When orthorhombic GeSi2N4 (space group Imma, no. 74) (-2.4% biaxial strain in the (001) plane, other dimensions held) is calculated with PBE, the mean NN distance is 1.808 Å, the shortest N–neighbor distance in the first coordination shell is 1.758 Å and the longest N–X distance (X = first-shell neighbor) is 1.984 Å. We ran LDA on tetragonal Cd4PbS4Se (space group I-4m2, no. 119) (+3% biaxial strain in the (100) plane, other dimensions held) and found that its mean NN distance is 2.595 Å, its shortest S–neighbor distance in the first coordination shell is 2.553 Å and its longest S–X distance (X = first-shell neighbor) is 2.850 Å. When rhombohedral ordered PbSe0.2Te0.8 (space group R-3m, no. 166) (-4.5% uniaxial strain along [11-20], other dimensions held) is calculated with PBEsol, the mean NN distance is 3.100 Å, the shortest Pb–neighbor distance in the first coordination shell is 3.002 Å and the longest Pb–X distance (X = first-shell neighbor) is 3.214 Å. When monoclinic GeSiS2Se2 (space group C2, no. 5) (+1% uniaxial strain along [001], other dimensions held) is calculated with LDA, the mean NN distance is 2.198 Å, the shortest Ge–neighbor distance in the first coordination shell is 2.242 Å and the longest Ge–X distance (X = first-shell neighbor) is 2.357 Å.